compound; space group; functional; calculated band gap [eV]
CoHf6Br15; Im-3m; HSE06; 1.9
Y₂AmF₈; C2/m; HSE06; 2.8